crystal	symmetry	system	theory	remark	result
SiH3(NiPr2) on an otherwise clean Ir(111) surface	-	coverage 0.98 per nm², intact	vdW-DF2	the same calculation in r2SCAN+rVV10 missed its lab check; at best metastable, as a reacted form is lower in r2SCAN+rVV10	adsorption energy, defined as E(adsorbate/surface) − E(surface) − E(free adsorbate) -0.62 eV
Ru monovacancy on the Al termination of CsCl-type RuAl(111)	-	ideal cut, lowest-energy termination	DFT-r2SCAN	not checked against measurements; this ideal face wouldn't be stable in equilibrium; uses lower magnetic states in which it wasn't relaxed	attempt frequency ν0 from Vineyard's formula 4.3 THz; TS imaginary frequency (magnitude) 2.6 THz
additional H atom in a-Ta4N5	-	mean over cells, most stable site half filled in equilibrium with ideal H2 gas	PBEsol on rescaled r2SCAN geometries	not checked against measurements; a learned potential made the glass	decimal logarithm of the gas-phase pressure in bar at 25 °C -8.8; decimal logarithm of the gas-phase pressure in bar at 100 °C -5.7; decimal logarithm of the gas-phase pressure in bar at 400 °C 0.0
amorphous indium-gallium oxide (1:1 In:Ga)	-	O atom (bonded to 3 In; 3.18 Å from the defect) at an O vacancy (charge +2; the missing O was bonded to 2 In and 1 Ga; nearest metals In at 2.1 Å, In at 2.4 Å, Ga at 2.6 Å, Ga at 3.6 Å and In at 3.7 Å)	HSE06 on r2SCAN geometries	such values missed their lab check; a learned potential made the glass; includes a lasting rearrangement of the glass	¹⁷O quadrupolar coupling constant C_Q 5.08 MHz
C-for-S substitution in a freestanding 2H-phase MoS2 monolayer	-	-	DFT-HSE06	such sites, shapes and spins missed their lab check	M_tot (spin only, q = +1) 1 μB; C–Mo bond length to the nearest neighbor (q = +1) 1.97 Å; Bader charge of C for the defect in charge state +1 -0.86 e; M_tot (spin only, q = 0) 0.0 μB; C–Mo bond length to the nearest neighbor (q = 0) 2.00 Å; Bader charge of C for the defect in charge state 0 -0.86 e
adsorbed NbI5 + adsorbed H → adsorbed NbI4 + adsorbed HI on Si-terminated NbSi2(10-12)	-	-	harmonic transition-state theory on optB88-vdW//rev-vdW-DF2	the same calculation in rev-vdW-DF2 missed its lab check on barriers; further bonds break past the saddle	log₁₀(k1/s⁻¹), forward step, per site with θ = 1 for each adsorbed reactant, T = 200 °C -0.9; log₁₀(k1/s⁻¹), forward step, per site with θ = 1 for each adsorbed reactant, T = 300 °C 1.6; log₁₀(k1/s⁻¹), forward step, per site with θ = 1 for each adsorbed reactant, T = 400 °C 3.3
methylated amorphous SiO2 (a model of SiOCH), with 2.8 Si-CH3 and 1.4 OH per nm², carrying the product of O-H* + RuCp2 → O-Ru(C5H5)* + CpH	-	H2 adsorbed, 1.45 nm² cell	HSE06-D3(BJ)//r2SCAN+rVV10	not checked against measurements; one patch of a glass that a learned potential made; the slab may have a lower form	molecular E_ads, negative for exothermic adsorption -0.51 eV
gas-phase reaction Ga(NMe2)3 + H2O → Ga(NMe2)2(OH) + HNMe2	-	-	r2SCAN-D4//PBE0-D3(BJ)	not checked against measurements; the saddle lies below the separated products; the reactants first form a complex; the barrier from the reactants' complex may be much higher	enthalpy of activation at 298 K (one step, relative to separated reactants) -31.0 kJ mol⁻¹
hydroxylated m-HfO2(-111) slab with 2.3 singly coordinated and 2.3 bridge-bonded OH groups per nm² of surface	-	Hf atom (in Cl3Hf; bonded to 3 Cl, and to 3 O of the surface) of the adsorbed product of the step O-H* + HfCl4 → O-HfCl3* + HCl, coverage 0.76 per nm²	HSE06 ΔSCF on r2SCAN+rVV10 geometries	not checked against measurements; the product may have lower forms; less sure for a transition metal in a compound	Hf 4f7/2 XPS peak shift in binding energy, referenced to Hf with 4 bonded Cl neighbours in HfCl4 vapour -2.28 eV
single nickel atom on the (0001) face of ruthenium	-	-	transition-state theory on PBEsol with r2SCAN+rVV10's prefactor	the same calculation in r2SCAN+rVV10 missed its lab check on barriers	per-path rate constant for hopping in the lowest-barrier direction at 25 °C 9.5e+07 s⁻¹; per-path rate constant for hopping in the lowest-barrier direction at 100 °C 7.9e+08 s⁻¹; per-path rate constant for hopping in the lowest-barrier direction at 250 °C 8.9e+09 s⁻¹; per-path rate constant for hopping in the lowest-barrier direction at 400 °C 3.4e+10 s⁻¹
an isolated pair of neutral H and Rh atoms	-	lowest electronic state found, the interaction energy over the bare nuclei's repulsion	scalar-relativistic r2SCAN	not checked against measurements	interatomic screening function at 0.05 Å separation 0.656; interatomic screening function at 0.07 Å separation 0.574; interatomic screening function at 0.1 Å separation 0.479; interatomic screening function at 0.125 Å separation 0.414; interatomic screening function at 0.15 Å separation 0.360; interatomic screening function at 0.2 Å separation 0.281
Si0.5Ge0.5(100)-(2×1) slab with every dimer atom bonded to a single H	-	etch step (*Ge)2SiF2 + HF(g) + H2O(g) → (*Ge)SiF3 + *GeH + H2O(g) (HF breaking the Si-Ge back bond, with H2O as the proton's relay; once the site has reacted with 1 HF), at a site where one Si atom starts bonded to F at 1.60, F at 1.60, Ge at 2.37, Ge at 2.37 Å, 1.22 nm² cell	r2SCAN+rVV10	this method missed its lab check on barriers; a higher saddle may lie on the way; one random arrangement of the alloy; the saddle covers only a later part of the step	activation barrier relative to the adsorbed state 1.00 eV; saddle-point energy relative to the separated reactants 0.14 eV
reaction MoCl4I⁺(g) → MoCl4(g) + I⁺(g)	-	-	ωB97M-V//ωB97X-D3(BJ)	not checked against measurements; includes a large, rough spin-orbit shift; unsure, as CCSD(T) disagrees; a ground state's spin is unsure	D(0 K) 1.44 eV
the reaction Ni(acac)2* → Ni(CH3C(O)CHC(CH2)O)(acac)* + H* on Si-terminated NiSi2(111)	-	acac: acetylacetonate	r2SCAN+rVV10//rev-vdW-DF2	the same calculation in rev-vdW-DF2 missed its lab check; a lower path, on which other bonds change too, may exist; the barrier may be too low, as DFT didn't follow the whole path	energy barrier for the surface reaction from the adsorbed initial state 1.35 eV; ETS relative to the gas-phase reactant -1.06 eV
the gas-phase ion-pair formation e⁻ + CHF3 → CF3⁺ + H⁻ + e⁻	-	-	CCSD(T)//ωB97X-D3(BJ)	not checked against measurements	0 K thermochemical threshold energy 12.85 eV
polar orthorhombic (Pca21) ZrO2 with Ce on 6.25% of the cation sites	-	clamped to the polar phase's (001) plane at -1% biaxial strain, in its own lowest orientation, one quasi-random Zr30Ce2O64 cell	r2SCAN+rVV10	-	volume per cation 33.92 Å³; average in-plane normal stress, (σ1 + σ2)/2, tension positive -4.6 GPa
HfCu2P2	P-3m1	r2SCAN structure	PBEsol + Boltzmann transport with a constant mean free path	not checked against measurements	orbital magnetoresistance with the field perpendicular to the current (three-axis average, field × mean free path = 100 T nm) 2.4 %; orbital magnetoresistance with the field perpendicular to the current (three-axis average, field × mean free path = 1000 T nm) 81 %; orbital contribution to the longitudinal magnetoresistance at Bλ = 100 T nm, averaged over x, y and z 1.0 %; orbital contribution to the longitudinal magnetoresistance at Bλ = 1000 T nm, averaged over x, y and z 28 %
diamond cubic Si	Fd-3m	Ge on Si's site next to S on Si's site, charge 0, atom: Si with 3 Si at 2.34 to 2.35 Å and 1 S at 2.36 Å, 2.4 Å from the defect	HSE06 ΔSCF on r2SCAN geometries	such values missed their lab check; one k-point can split like atoms by about 0.3 eV; the frozen core may make Si's shifts 10 to 20% too large; less sure, as charge may have moved towards the hole	Si 2p BE shift vs. pristine crystal 0.44 eV
the gas-phase reaction WOF4 + NH3 → WOF3(NH2) + HF	-	-	CCSD(T)//PBE0-D3(BJ)	not checked against measurements	ΔH(298 K) of reaction 51.8 kJ mol⁻¹
reactant complex of the gas-phase ligand exchange Cu(iPr-amd) + SiH2Cl2 → CuCl + SiH2ClN(C(CH3)(NCH(CH3)2))(CH(CH3)2)	-	singlet; iPr-amd: N,N'-diisopropylacetamidinate	PW6B95-D3(BJ)//ωB97X-D3(BJ)	not checked against measurements	enthalpy at 298 K with respect to the infinitely separated reactants -87.8 kJ mol⁻¹
Pb_Al substitutional defect at the Σ5(210)[001] STGB in fcc Al	-	one Pb atom per 0.18 nm² of boundary, pulled along its normal at 0 K with the lateral lattice held, 32-site bicrystal 4.0 Å across at its narrowest with boundaries 15 Å apart, strain counted from the clean bicrystal's length	DFT-r2SCAN	-	distance between the Al-Al neighbours that the load stretches most (at the highest stress) 4.49 Å; radius of the largest void, to the nearest nucleus (at the highest stress) 2.6 Å; largest lateral slip between neighbouring atoms (at the highest stress) 0.6 Å
niobium(II) sulfide	P-6m2	averaged over orientations, single crystal with fully diffuse surfaces	r2SCAN + spin-orbit coupling + a Boltzmann size-effect model	not checked against measurements; its bulk resistivity comes from a calculation that missed its lab check	ρ(295 K) of a square wire, w = h = 5 nm 36.7 μΩ·cm; ρ(295 K) of a square wire, w = h = 10 nm 27.9 μΩ·cm; ρ(295 K) of a square wire, w = h = 20 nm 23.7 μΩ·cm; ρ(295 K) of a square wire, w = h = 50 nm 21.3 μΩ·cm
unmodified TiN (100) surface	-	ordered monolayer of the thiol C6H6S (R-SH → RS* + ½ H2, R = phenyl), 3.74 molecules per nm², 1 per cell	optB88-vdW on rev-vdW-DF2 geometries	not checked against measurements	SAM formation energy per molecule vs the unfunctionalized surface and gas-phase precursor (negative if exothermic) -1.78 eV
gas-phase dissociation InMe(nBu)⁻ → InMe⁻ + nBu	-	-	ωB97M-V//ωB97X-D3(BJ)	not checked against measurements	D(0 K) 2.11 eV
bare a-InGaZnO4 surface	-	C atom (bonded to 3 H and In; C-In 2.18 Å) of intact adsorbed (3-dimethylaminopropyl)dimethylindium, coverage 0.86 per nm²	r2SCAN on r2SCAN+rVV10 geometries	one small patch, and a learned potential made the glass; partly dissociated, with a bond stretched by over 18%; at best metastable, as a reacted form is lower	net Bader charge of the carbon atom in the ground state -0.36 e; Bader atomic charge q(C) in the core-hole final state, hole charge counted -1.21 e; adsorbate's uptake of Bader electrons in response to core ionisation (overstates the charge transfer) 0.13
reaction MoCp(CO)2(NO)* → MoCp(CO)(NO)* + CO* on Mo(321) precovered with 1.8 (Cp) per nm²	-	1.67 nm² cell	harmonic transition-state theory on RPBE//rev-vdW-DF2	may be too fast, as any rise to the separated fragments isn't counted	log10(sr) at 300 °C, with sr the reactive sticking coefficient without blocking by the layer 0.0
wurtzite-type AlN with calcium substituted on 16.7% and zirconium on 16.7% of the cation sites	-	(0001) film at +2% biaxial strain, one quasi-random Al32Ca8Zr8N48 cell	r2SCAN+rVV10	-	mean qB(Al) 2.48 e; mean qB(Ca) 1.44 e; mean qB(Zr) 2.28 e; mean qB(N) -2.27 e
reaction of [Fe(NH2OH)(H2O)5]³⁺ with NH2OH in water to yield [Fe(NH2OH)2(H2O)4]³⁺ and H2O	-	ligand, in any protonation state: hydroxylamine	r2SCAN-D4/SMD//B3LYP-D4 with 12 explicit outer waters	the same calculation in ωB97M-V/SMD missed its lab check; the method's mean absolute error on like measurements is 1.9 log units	log₁₀ K_bind (25 °C) 3.0
amorphous indium gallium zinc oxide with an atomic ratio of In:Ga:Zn = 1:2:1	-	O atom (neighbours Ga at 1.91 Å (which has 4 O), Zn at 1.97 Å (5 O), Zn at 2.05 Å (4 O), Zn at 2.10 Å (4 O)), defect-free, quenched sample 2, 1 eV broadening, energy scale calibrated to ZnO's measured peak	LAK with a full core hole on r2SCAN geometries	not checked against measurements; a learned potential made the glass	σ_peak (O K-edge absorption, 1st of 3 peaks) 1.13 Mb; O K-edge absorption cross section at the 2nd of 3 peaks 0.95 Mb; O K-edge XAS peak height (absolute cross section, 3rd of 3 peaks) 0.43 Mb
a-Si2N2O surface with 1.7 NH2 nm⁻², 3.4 OH nm⁻² and 3.4 NH nm⁻²	-	reaction N-H* + BCl3 → N-BCl2* + HCl, 1.18 nm² cell, gas at 10 Pa	transition-state theory on ωB97M-V//r2SCAN+rVV10	r2SCAN+rVV10 missed its lab check on sticking probabilities; includes a surface proton's move; its edge-sharing tetrahedra may be unusually reactive; one patch of a glass that a learned potential made; the slab has a lower form; with estimated vibrations	Arrhenius activation energy of the reaction from the adsorbed state at 250 °C 0.72 eV; log10 of the rate constant from the adsorbed state in s⁻¹ at 250 °C 6.3
gaseous AsH2(SiMe3)	-	name: (trimethylsilyl)arsine	PBE0-D3(BJ)//ωB97X-D3(BJ)	not checked against measurements	vertical ionization energy 8.81 eV; adiabatic ionization energy 8.07 eV
wurtzite-type GaN with lithium substituted on 12.5% and zirconium on 25% of the cation sites	-	stress-free, one quasi-random Ga30Zr12Li6N48 cell	DFT-HSE06	not checked against measurements	cell length a 3.336 Å; cell length c 5.121 Å